DFT results

We ran r2SCAN+rVV10 on trihydrido(trimethylamine)aluminium adsorbed on a full inhibitor layer of butanethiol (bound by BuSH → C4H9S* + ½ H2; 5.6 per nm²) on clean TiN (100) facet (1.78 nm² supercell) (remark: not checked against measurements; the reference layer relaxed to a lower form) and found that its E_ads of the molecule (negative = bound) is -0.28 eV. We ran rev-vdW-DF2//r2SCAN+rVV10 on tris(tert-butoxy)(hydroxy)silane adsorbed on clean Cu(111) (1.48 nm² supercell) (remark: this method missed its lab check on desorption) and found that its E_ads of the molecule (negative = bound) is -0.94 eV. We ran optB88-vdW//r2SCAN+rVV10 on H2O adsorbed on a full inhibitor layer of trimethylamine (bound by NMe3 → C3H8N* + ½ H2; 3.2 per nm²) on clean Ru(0001) (1.57 nm² supercell) (remark: r2SCAN+rVV10 missed its lab check on layers' densities and losses; includes a rearrangement of the surface) and found that its E_ads of the molecule (negative = bound) is -0.54 eV. We ran HSE06-D3(BJ)//r2SCAN+rVV10 on HfCl4 adsorbed on a full inhibitor layer of benzoic acid (bound by PhCOOH + OH* → C7H5O2* + H2O; 5.0 per nm²), less one molecule per cell, on amorphous HfO₂ with 6.7×10¹⁴ OH/cm² (1.19 nm² supercell) (remark: not checked against measurements; one patch of a glass that a learned potential made) and found that its E_ads of the molecule (negative = bound) is -0.66 eV. We ran ωB97M-V//r2SCAN+rVV10 on Si(NCO)4 adsorbed on a full inhibitor layer of (dimethylamino)trimethylsilane (bound by SiMe3(NMe2) + H* → SiC3H9* + C2H7N; 2.8 per nm²), less one molecule per cell, on amorphous SiO₂ with 4.1×10¹⁴ OH/cm² (1.45 nm² supercell) (remark: not checked against measurements; one patch of a glass that a learned potential made; the slab has a lower form) and found that its E_ads of the molecule (negative = bound) is -0.97 eV. We ran rev-vdW-DF2//r2SCAN+rVV10 on H2 adsorbed on amorphous Al2O3 with 7.2 OH per nm², carrying the product of O-H* + Ru(acac)2(CO)2 → O-Ru(acac)(CO)2* + Hacac (2.22 nm² cell) (remark: not checked against measurements; one patch of a glass that a learned potential made; the slab has a lower form) and found that its E_ads of the molecule (negative = bound) is -0.65 eV. When pentakis(dimethylamido)tantalum adsorbed on a full inhibitor layer of aniline (bound by aniline → C6H6N* + ½ H2; 2.7 per nm²) on clean W(110) (1.48 nm² supercell) is calculated with rev-vdW-DF2//r2SCAN+rVV10 (remark: not checked against measurements), the E_ads of the molecule (negative = bound) is -0.89 eV. We ran rev-vdW-DF2//r2SCAN+rVV10 on Si3H8 adsorbed on clean p(2×2)-reconstructed Si₀.₅Ge₀.₅(100) surface with asymmetric dimers (1.22 nm² supercell) (remark: not checked against measurements; one random arrangement of the alloy) and found that its E_ads of the molecule (negative = bound) is -0.71 eV. We ran r2SCAN+rVV10 on H2 adsorbed on amorphous Ta₂O₅ with 4.7 OH per nm² on which Ru(chd)(CO)₃ has adsorbed as Ru(chd)(CO)₂* with release of CO (1.27 nm² supercell) (remark: not checked against measurements; one patch of a glass that a learned potential made; the precursor's own reaction is doubtful; the slab has a lower form) and found that its E_ads of the molecule (negative = bound) is -0.10 eV. We ran rev-vdW-DF2//r2SCAN+rVV10 on tricarbonyl(trimethylenemethane)ruthenium adsorbed on a full inhibitor layer of 1,2-ethanedithiol (bound by ethanedithiol + NH2* → C2H5S2* + NH3; 3.4 per nm²), less one molecule per cell, on a-Si₃N₄ surface bearing 4.3 NH₂ groups and 4.3 NH groups per nm² (1.16 nm² supercell) (remark: not checked against measurements; one patch of a glass that a learned potential made; the reference layer relaxed to a lower form; the slab has a lower form) and found that its E_ads of the molecule (negative = bound) is -0.69 eV. When methoxo(methyl)bis(methylcyclopentadienyl)hafnium adsorbed on OH- and H-passivated Si(100)-(2×1) with one of each on every dimer and the OH groups lined up on a single side of the row (1.18 nm² supercell) is calculated with HSE06-D3(BJ)//r2SCAN+rVV10 (remark: not checked against measurements), the E_ads of the molecule (negative = bound) is -1.11 eV. When tetrakis(dimethylamido)hafnium adsorbed on clean RuO₂ (110) facet (1.18 nm² supercell) is calculated with rev-vdW-DF2//r2SCAN+rVV10 (remark: this method missed its lab check on desorption; its electronic state is in doubt; r2SCAN+rVV10's magnetism here may be an artefact), the E_ads of the molecule (negative = bound) is -4.06 eV. When H2O adsorbed on a full inhibitor layer of butanethiol (bound by BuSH + OH* → C4H9S* + H2O; 5.7 per nm²) on OH-terminated wz-CoO(0001), 5.7 bridge-bonded OH per nm², a model for cobalt's native oxide (1.40 nm² supercell) is calculated with optB88-vdW//r2SCAN+rVV10 (remark: r2SCAN+rVV10 missed its lab check on layers' densities and losses; includes a rearrangement of the surface; this method nearly closes the oxide's gap), the E_ads of the molecule (negative = bound) is 0.07 eV. When H2 adsorbed on hydroxylated monoclinic ZrO2(-111), with 4.5 bridging OH per nm², carrying the product of Ru(acac)2(CO)2 → Ru(acac)(CO)2* + acac* (1.33 nm² supercell) is calculated with optB88-vdW//r2SCAN+rVV10 (remark: not checked against measurements; the precursor's own reaction is doubtful), the E_ads of the molecule (negative = bound) is -0.12 eV. We ran optB88-vdW//r2SCAN+rVV10 on bis(cyclopentadienyl)dimethylhafnium adsorbed on bare Co(0001) (0.84 nm² cell) (remark: not checked against measurements) and found that its E_ads of the molecule (negative = bound) is -1.05 eV. When tetrakis(ethylmethylamido)hafnium adsorbed on 4H-SiC(0001), with one OH on each top Si atom (1.80 nm² cell) is calculated with ωB97M-V//r2SCAN+rVV10 (remark: not checked against measurements; on the hexagonally stacked one of this polytype's two terraces), the E_ads of the molecule (negative = bound) is -0.91 eV. When MoO2Cl2 adsorbed on a full inhibitor layer of butanethiol (bound by BuSH → C4H9S* + ½ H2; 5.0 per nm²) on Mo(110), with half a layer of O in threefold hollows (2×1) (1.82 nm² cell) is calculated with optB88-vdW//r2SCAN+rVV10 (remark: not checked against measurements), the E_ads of the molecule (negative = bound) is -0.79 eV. We ran rev-vdW-DF2//r2SCAN+rVV10 on H2 adsorbed on a full inhibitor layer of butylphosphonic acid (bound by BuPO3H2 + OH* → PC4H10O3* + H2O; 3.4 per nm²) on amorphous MoO₃ with an OH density of 4.1 nm⁻², as a model of native Mo oxide (1.46 nm² supercell) (remark: r2SCAN+rVV10 missed its lab check on layers' densities and losses; one patch of a glass that a learned potential made; the reference surface relaxed to a lower form) and found that its E_ads of the molecule (negative = bound) is -0.08 eV. When H2 adsorbed on amorphous WO3 with 4.1 OH per nm² (a model of tungsten's native oxide), carrying the product of O-H* + Ru(tmm)(CO)3 → O-Ru(CO)3(tmm·H)* (1.46 nm² supercell) is calculated with HSE06-D3(BJ)//r2SCAN+rVV10 (remark: not checked against measurements; one patch of a glass that a learned potential made), the E_ads of the molecule (negative = bound) is -0.10 eV.